First-principles data

gaseous MgC12H20N2 in the saturated vapor over solid Mg2(C8H11N2)2(tBu)2 (C8H11N2 has SMILES CC(C)N=Cc1ccc[n-]1), molecular crystal in the P-1 structure, primitive cell of 1 formula unit / rev-vdW-DF2 (remark: this method missed its lab check on differences between like compounds; melting and decomposition are ignored; this method overstates metal-organics' vapor pressures, on average over tenfold; this functional's sublimation energies depend on the pseudopotentials) / mole fraction at T(P_vap = 1 Torr): 0.91